Ca₂PdN₂ (space group I4/mmm) / DFT-r2SCAN / c-axis resistivity–mean free path product: 11.94 10⁻¹⁶ Ω m²
TaZnSi₂ (space group P4/mmm) / DFT-r2SCAN / c-axis resistivity–mean free path product: 5.957 10⁻¹⁶ Ω m²
ZrMo₂B₂ (space group I4/mmm) / DFT-r2SCAN / c-axis resistivity–mean free path product: 13.30 10⁻¹⁶ Ω m²
IrAuSn₄ (space group P4/mmm) / DFT-r2SCAN / c-axis resistivity–mean free path product: 13.50 10⁻¹⁶ Ω m²